DFT results

When BaBi2Li2SrTe6 (Pm, no. 6) is calculated with WC (remark: doubtful: it includes the strain energy of another functional's geometry), the energy of formation is -0.94 eV/atom.

We ran optB88-vdW on the (010) facet of lithium ozonide (Imm2, no. 44) (5.0 Å film) and found that its density of states within about 0.2 eV of the Fermi level is 0.197 states/eV per atom.